Simulation summary

Crystal & Symmetry & System & experiment & Functional & Remark & Result \\
\hline
LiCaFeAs$_2$ & Cccm & - & - & r²SCAN & - & modulus of rigidity (G) 19 GPa; elastic modulus 50 GPa \\
Zr$_5$Ni$_4$P$_4$ & I4/m & - & - & r²SCAN & - & bulk elastic modulus 176 GPa \\
Ca$_3$Au$_7$Sn$_2$Ge$_2$ & Imm2 & - & - & r²SCAN & - & E$_f$ -0.5 eV atom⁻¹ \\
CoIrSi$_4$ & I4$_1$/amd & - & - & PBEsol & - & E$_f$ -0.6 eV atom⁻¹ \\
SrW$_4$C$_4$ & I4/m & (130)-oriented surface & - & r²SCAN & - & workfunction 3.6 eV \\
Hf7SiO16 & F-43m & - & - & r²SCAN & - & static dielectric constant κ 23 \\
RbHg$_2$GaO$_4$ & P4$_2$/n & (100)-oriented surface & - & r²SCAN & perhaps lowered by a distortion & surface energy 0.2 J/m^2 \\
K$_3$V$_5$O$_{14}$ & P31m & - & - & r²SCAN & - & calculated band gap 2.4 eV \\
BaCa$_2$ & P$\bar{3}$m1 & - & - & r²SCAN & - & Fermi velocity (RMS average) 3.25 10⁵ m/s; a-axis plasma energy ħω_p 2.37 eV; plasma frequency for light polarized along b 2.37 eV; plasma frequency for light polarized along c 2.41 eV \\
Li$_3$Sm$_3$Te$_2$O$_{12}$ & Ia$\bar{3}$d & - & - & r²SCAN & - & a-axis lattice thermal conductivity at 300 K (r2SCAN, phonon BTE) 6.30 W m-1 K-1; phonon thermal conductivity along b at 300 K from r²SCAN Boltzmann transport calculations 6.30 W m-1 K-1; c-axis lattice thermal conductivity at 300 K from the Boltzmann transport equation with r2SCAN 6.30 W m-1 K-1; phonon mean free path at which the normalized cumulative κ$_L$ reaches 0.5 (BTE with r2SCAN, T = 300 K) 138.8 nm; average lattice thermal conductivity κ$_L$ at 300 K without isotope scattering (Boltzmann transport equation, r2SCAN) 6.86 W m-1 K-1; four-phonon scattering rate of heat-carrying phonons normalized to their total rate at 300 K (Boltzmann equation, r2SCAN functional) 3.2 % \\
MgTe & Fm-3m & - & MgTe (wurtzite (B4), P63mc): formation enthalpy = -208 kJ/mol, or -1.08 eV/atom (298 K) & r²SCAN+rVV10 & - & E$_f$ -1.0 eV atom⁻¹ \\
K$_2$InAlSn$_4$ & Cc & temperature: 300 & - & r²SCAN+rVV10 & - & LTC in the direction of easiest heat flow at 300 K from the phonon Boltzmann equation at the r2SCAN level 1.23 W m-1 K-1; average lattice thermal conductivity κ$_L$ at 300 K without isotope scattering (Boltzmann transport equation, r2SCAN) 1.12 W m-1 K-1; four-phonon scattering rate of heat-carrying phonons normalized to their total rate at 300 K (Boltzmann equation, r2SCAN functional) 11.1 %; phonon mean free path at which the normalized cumulative κ$_L$ reaches 0.5 (BTE with r2SCAN, T = 300 K) 56.7 nm; a-axis lattice thermal conductivity at 300 K (r2SCAN, phonon BTE) 1.22 W m-1 K-1; phonon thermal conductivity along b at 300 K from r²SCAN Boltzmann transport calculations 1.08 W m-1 K-1 \\
CdSiP$_2$ & Pna2$_1$ & - & - & HSEsol & - & magnetic moment per atom 0.0 Bohr magnetons per atom \\
NaGa$_4$N$_4$H & P3m1 & (11$\bar{2}$0)-oriented surface & - & r²SCAN & - & surface energy 1.7 J/m^2 \\
SrPb3Dy2Ta2O12 & P21 & - & - & r²SCAN & - & E$_f$ -2.8 eV atom⁻¹ \\
BiSbTe$_2$Se$_2$ & Cm & temperature: 600, bands: hse06, carriers: electrons, doping: 19 & - & phonons at Γ and the response to a field (r²SCAN+rVV10) & - & static dielectric constant used in AMSET 95.7; effective polar-optical-phonon (POP) energy 15 meV \\
LiMgB$_4$ & P6/mmm & - & - & r²SCAN & - & E$_f$ -0.1 eV atom⁻¹ \\
La$_5$Ni$_4$C$_4$ & I$\bar{4}$m2 & - & - & r²SCAN & - & magnetic moment per atom 0.0 Bohr magnetons per atom \\
Ta3Co2Ni4Zn3 & P-3m1 & - & - & r²SCAN, with independent particles & - & k (film, λ = 365 nm) 2.83; Re(ñ) of the film at 365 nm 3.39 \\
NaW$_3$O$_8$ & Amm2 & - & - & r²SCAN & - & E$_f$ -2.2 eV atom⁻¹ \\
RbNbO$_3$ & R3m & - & - & r²SCAN & without LO-TO splitting & maximum zone-center phonon frequency (no LO-TO splitting) 608 1/cm \\
VO & Pm$\bar{3}$m & double counting: following, bands: r2scan, kelvin: 600 & - & r²SCAN+DMFT at 600 K & with mostly assumed scattering & κ$_e$(600 K) from paramagnetic DMFT 23.6 W m-1 K-1 \\
BaV4O9 & P4/n & - & - & r²SCAN+U & - & density 3.91 g cm⁻³; E$_{compound}$ − E$_{competing}$ phases 32 meV per atom \\
Cu$_5$V$_2$O$_8$ & P$\bar{4}$ & - & - & r²SCAN+U & - & E$_f$ -1.4 eV atom⁻¹ \\
KHI$_2$ & I4/mcm & - & - & r²SCANh & - & E$_f$ -0.9 eV atom⁻¹ \\
ReRu$_2$GaGe$_4$ & P$\bar{4}$n2 & - & - & r²SCAN & - & density 10.32 g cm⁻³; E$_{compound}$ − E$_{competing}$ phases 15 meV per atom; cohesive energy 5.01 eV atom⁻¹ \\
Hf$_2$CSe & P6$_3$/mmc & - & - & r²SCAN & - & density 11.73 g cm⁻³; E$_{compound}$ − E$_{competing}$ phases -99 meV per atom; cohesive energy 7.02 eV atom⁻¹; total DOS at the Fermi energy 0.145 per eV per atom \\
Gd$_7$Mo$_7$O$_{30}$ & R$\bar{3}$ & - & - & r²SCAN+U & - & E$_f$ -2.8 eV atom⁻¹ \\
Mg2TeS & P63/mmc & - & - & an independent-particle absorption spectrum (r²SCAN+rVV10, shifted to HSE06's gap) & - & calculated optical absorption edge minus bandgap 1.63 eV; 589 nm birefringence 0.010; refractive index n (λ = 589 nm) 2.71 \\
Be3SeS2 & Cmc21 & - & - & Slack's formula on r²SCAN's elastic constants & - & κ$_{lat}$ at 300 K from Slack's equation 18.1 W m-1 K-1 \\
H$_8$SiBC$_4$N & P$\bar{1}$ & - & - & r²SCAN+D4 & - & cell volume per atom 10 A^3/atom \\
ZnGa$_2$GeAs$_4$ & I$\bar{4}$2m & - & - & r²SCAN & - & density 5.28 g cm⁻³; E$_{compound}$ − E$_{competing}$ phases 1 meV per atom; cohesive energy 3.14 eV atom⁻¹ \\